the gas-phase dissociation ClF5 → ClF4 + F by ωB97M-V//ωB97X-D3(BJ) (remark: not checked against measurements) -> D_0 1.77 eV
Ru(0001) with one hcp-bound O atom per four top-layer Ru atoms (2×2 periodicity), Si atom (in C6H18N3Si; bonded to 3 N, and to O of the surface) of reacted SiH(NMe2)3 (split into C6H18N3Si (on O) and H (on Ru)), coverage 0.99 per nm² by PBEsol ΔSCF on r2SCAN+rVV10 geometries (remark: its lab check passed, but had no case like this; other products may be lower) -> binding energy of the Si 2p3/2 photoemission line (zero at the Fermi level, calibrated using one measured line) 101.59 eV
reaction CoCp(CO)2(g) + 2 SiH4(g) → CoSi2(s) + 5/2 C2H2(g) + 2 CO(g) + 4 H2(g) by ωB97M(2) with measured sublimation enthalpies and rev-vdW-DF2's formation energy of the solid (remark: the same calculation in ωB97M-V missed its lab check) -> 298 K reaction enthalpy 5.86 eV
In4NiSr (space group Cmcm), r2SCAN structure, axes a < c < b by HSE06 + Boltzmann transport with a constant mean free path (remark: the same calculation in r2SCAN missed its lab check) -> Hall carrier density at 295 K from the absolute value of the average Hall coefficient 10.6 ×10²² cm⁻³, Hall mobility at 295 K divided by the mean free path in nm 0.357 cm²/Vs
adsorbed NbCl5 on clean RuAl(110), coverage 1.00 per nm², intact by rev-vdW-DF2 (remark: the same calculation in r2SCAN+rVV10 missed its lab check; at best metastable, as a reacted form is lower in r2SCAN+rVV10) -> E_slab+ads − E_slab − E_ads,free -3.56 eV
zinc-blende Si0.5Ge0.5, Tc dopant on a Si site (Tc_Si), an ordered alloy, net spin 2 μB at charge +1 and 1 μB at charge 0 by DD-r2SCAN (remark: such values missed their lab check) -> photoluminescence linewidth at 0 K for recombination of a conduction-band electron with the defect in charge state +1 0.10 eV
gaseous SiMe2(tBu), name: (tert-butyl)dimethylsilicon by ωB97M-V without VV10//ωB97X-D3(BJ) (remark: not checked against measurements) -> average static electronic dipole polarizability 16.2 Å³
lanthanum-doped wurtzite Al0.75Sc0.25N (12.5% of cation sites), stress-free, one quasi-random Al30Sc12La6N48 cell, single domain by r2SCAN+rVV10 -> electronic (clamped-ion) part of the piezoelectric coefficient e33 -0.61 C m⁻², e33 (internal-strain contribution) 2.81 C m⁻², clamped-ion elastic modulus C33 347 GPa